Calculated properties

When a Ga atom (bonded to 4 O; to 5 O without the defect; 3.01 Å from the defect) at an O vacancy holding one H (charge +1; as H on metal; the missing O was bonded to 1 Ga and 3 Zn; nearest metals Zn at 1.8 Å, Zn at 1.9 Å, Zn at 2.6 Å, Ga at 3.0 Å and In at 3.4 Å) in a-InGaZnO4 is calculated with r²SCAN (remark: such values missed their lab check; a learned potential made the glass), the ⁷¹Ga quadrupolar coupling constant C_Q is -23.0 MHz and the quadrupolar asymmetry parameter ηQ is 0.72.